Compound, Symmetry, System, Method, Ionization energy [eV]
FeNbO6Sr2(100) surface, "Fm-3m, cubic", "top layer FeNbO4, then Sr2O2, from the bulk band edges", r²SCAN+U, 6.2
Ag3Al2InSe6(105) surface, "I-4, tetragonal", "top layer Ag, then AgSe, from the bulk band edges", DFT-HSE06, 6.2
BaS4Sn2(100) surface, "Pnma, orthorhombic", "top layer S, then 2 Sn, from the bulk band edges", r²SCAN+rVV10, 5.5
perovskite CrMn2O6Sb(001) surface, -, "top layer Mn2O2, then 2 O, from the bulk band edges", DFT-HSE06, 5.8